First-principles data

* tetragonal SrLaMg2Ru (space group P4/mmm): DFT (r2SCAN) mean Bader basin volume (Sr) 26.3 Å³, mean Bader basin volume (La) 29.1 Å³, mean Bader basin volume (Mg) 17.8 Å³, mean Bader basin volume (Ru) 56.3 Å³
* tetragonal Sr2Rh4Sn3Bi (space group P-4m2): DFT (r2SCAN) permittivity at 633 nm (ε1) -5.6, permittivity at 633 nm (ε2) 11
* rhombohedral cesium dibromoiodide (space group R-3m): r2SCAN+rVV10 distance to the next valence band 0.00 eV
* tetragonal TiVCu4Al2 (space group P4/mmm): DFT (r2SCAN) states at the Fermi level per eV per atom of its element (Ti 3d) 1.03, states at the Fermi level per eV per atom of its element (V 3d) 1.37, states at the Fermi level per eV per atom of its element (Cu 3d) 0.082, states at the Fermi level per eV per atom of its element (Al 3p) 0.14
* trigonal SrPdRuO6 (space group P312): hybrid DFT (HSE06) theoretical least direct gap 0.81 eV
* triclinic LaNiO2(O2) (space group P-1): r2SCAN+U volume 12.9 Å³/atom
* tetragonal Ni3PdPt12 (space group P4/mmm): DFT (r2SCAN) sizes of spin moments (with spin-orbit coupling, Ni) 1.06 μB
* Cu3Al (space group I4/mmm): DFT (r2SCAN) volume 12.1 Å³/atom